First-principles data

TaRuAl (Imma) by PBEsol → electronic density of states near the Fermi level (within about 0.2 eV) 1.079 states/eV per atom, Voigt–Reuss–Hill shear modulus 86.25 GPa, E_Hill 229.3 GPa, Hill-averaged Poisson ratio 0.329, longitudinal wave velocity of the polycrystalline aggregate 5.452 km s⁻¹, transverse elastic wave velocity in the polycrystal 2.751 km s⁻¹
RuNi2Cu (P-6m2), +1% (11-20) biaxial strain, out-of-plane dimension fixed by MN12-L → electronic density of states near the Fermi level (within about 0.2 eV) 0.906 states/eV per atom, mean Fermi speed 3.771 10⁵ m/s
HfNi2Si2 (I4/mmm), under 10 GPa by HSEsol → electronic density of states near the Fermi level (within about 0.2 eV) 0.329 states/eV per atom
TaAgCu4 (F-43m) by PBEsol → electronic density of states near the Fermi level (within about 0.2 eV) 0.256 states/eV per atom, Voigt–Reuss–Hill shear modulus 87.56 GPa, E_Hill 227.1 GPa, elastic tensor component C11 283.8 GPa, elastic tensor component C12 137.1 GPa, elastic tensor component C44 98.60 GPa
LiIrBi2O6 (R3) by optB86b-vdW → electronic density of states near the Fermi level (within about 0.2 eV) 0.452 states/eV per atom
Cd3IrAu2 (P4/mmm) by PBEsol → electronic density of states near the Fermi level (within about 0.2 eV) 0.414 states/eV per atom, ħω_p (directional average) 6.022 eV, unscreened plasma energy in the basal plane 5.923 eV, unscreened plasma frequency along c 6.217 eV, (ρλ)_avg over directions 11.44 10⁻¹⁶ Ω m², in-plane ρλ product 11.26 10⁻¹⁶ Ω m²
VWN (Imma) by HSE06 → electronic density of states near the Fermi level (within about 0.2 eV) 0.288 states/eV per atom
KInSe (Cmcm), keeping the KAuSe lattice by r²SCAN+SOC → electronic density of states near the Fermi level (within about 0.2 eV) 0.340 states/eV per atom
Ni5ZnSe (P4/mmm) by r²SCAN+rVV10 (remark: doubtful: the average over energy may be far from the value at the Fermi level itself, and can even change the other way) → electronic density of states near the Fermi level (within about 0.2 eV) 0.443 states/eV per atom
LaAuSb2 (P4/nmm), on the lattice of LaCoSb2 by r²SCAN+rVV10 → electronic density of states near the Fermi level (within about 0.2 eV) 0.328 states/eV per atom
ZrWS2Te2 (P3m1), keeping the TiWS2Te2 lattice by HSE06 → electronic density of states near the Fermi level (within about 0.2 eV) 0.314 states/eV per atom
tantalum digermanide (TaGe2) (P4/nmm) by LDA → electronic density of states near the Fermi level (within about 0.2 eV) 0.386 states/eV per atom
Al4Sn (I4/m) by r2SCAN → electronic density of states near the Fermi level (within about 0.2 eV) 0.405 states/eV per atom
TaNb2TiC4 (P3m1) by WC (remark: doubtful) → electronic density of states near the Fermi level (within about 0.2 eV) 0.477 states/eV per atom
AuPd2Sn2Sb (R-3m), keeping the AuIn2Sn2Sb lattice by HSEsol (remark: doubtful) → electronic density of states near the Fermi level (within about 0.2 eV) 0.425 states/eV per atom
Sc2Zn3Al (Cm) by SG4 → electronic density of states near the Fermi level (within about 0.2 eV) 0.731 states/eV per atom
FeNiCu2 (I-4m2) by MS-B86bl → electronic density of states near the Fermi level (within about 0.2 eV) 0.707 states/eV per atom, mean Fermi speed 3.066 10⁵ m/s, near-EF spin polarization -57.16 %, maximum atom-resolved spin moment 3.031 Bohr magnetons
CaAuInGa (C2/m), under 4.5 GPa by WC → electronic density of states near the Fermi level (within about 0.2 eV) 0.303 states/eV per atom
HfPt2Si2 (I4/mmm), keeping the HfNi2Si2 lattice by TM → electronic density of states near the Fermi level (within about 0.2 eV) 0.438 states/eV per atom
NbAgAu (P63/mmc) by rVV10 → electronic density of states near the Fermi level (within about 0.2 eV) 0.342 states/eV per atom
HfTiLi2 (P4mm), keeping the HfTiAg2 lattice by r2SCAN → electronic density of states near the Fermi level (within about 0.2 eV) 0.763 states/eV per atom, mean Fermi speed 3.301 10⁵ m/s, ħω_p (directional average) 3.682 eV, unscreened plasma energy in the basal plane 3.887 eV, unscreened plasma frequency along c 3.234 eV, (ρλ)_avg over directions 13.34 10⁻¹⁶ Ω m²
La2PtAl3 (R-3m), at 2 GPa by HSEsol → electronic density of states near the Fermi level (within about 0.2 eV) 0.424 states/eV per atom
L12-ordered AgCu3, keeping the PdCu3 lattice by LAK → electronic density of states near the Fermi level (within about 0.2 eV) 0.328 states/eV per atom
MgLaZn2Cd (I-4m2), keeping the MgLaZn2In lattice by LDA → electronic density of states near the Fermi level (within about 0.2 eV) 0.841 states/eV per atom
β-Sn (I41/amd), +1.6% biaxial strain in the (100) plane by optB88-vdW → electronic density of states near the Fermi level (within about 0.2 eV) 0.514 states/eV per atom, mean Fermi speed 11.97 10⁵ m/s, strain energy 2.243 meV/atom, mean in-plane stress σ∥ (positive = tensile) 0.251 GPa
Sr3GaO (Pm-3m) by r2SCAN → electronic density of states near the Fermi level (within about 0.2 eV) 0.908 states/eV per atom
gallium monoarsenide (GaAs) (P63/mmc) by r2SCAN → electronic density of states near the Fermi level (within about 0.2 eV) 0.387 states/eV per atom, ħω_p (directional average) 6.785 eV, unscreened plasma energy in the basal plane 6.729 eV, unscreened plasma frequency along c 6.896 eV, (ρλ)_avg over directions 11.01 10⁻¹⁶ Ω m², in-plane ρλ product 10.82 10⁻¹⁶ Ω m²
HfZnGa2 (P4/mmm) by r2SCAN → electronic density of states near the Fermi level (within about 0.2 eV) 0.256 states/eV per atom, mean Fermi speed 8.757 10⁵ m/s, ħω_p (directional average) 6.321 eV, unscreened plasma energy in the basal plane 6.225 eV, unscreened plasma frequency along c 6.507 eV, (ρλ)_avg over directions 13.20 10⁻¹⁶ Ω m²
FeCoS2 (P-4m2) by HSE06 → electronic density of states near the Fermi level (within about 0.2 eV) 0.259 states/eV per atom, mean Fermi speed 5.938 10⁵ m/s
A15 V3Ir (Pm-3n), sheared by +0.75% between the [001] and [110] axes by HSE06 → electronic density of states near the Fermi level (within about 0.2 eV) 0.341 states/eV per atom, strain energy 0.299 meV/atom, shear stress τ 0.948 GPa
CuCoP (P4/nmm) by r²SCAN+rVV10 → electronic density of states near the Fermi level (within about 0.2 eV) 0.609 states/eV per atom, near-EF spin polarization 28.92 %, maximum atom-resolved spin moment 0.380 Bohr magnetons
LuZnSn2 (P4/nmm) by optB88-vdW+U → electronic density of states near the Fermi level (within about 0.2 eV) 0.417 states/eV per atom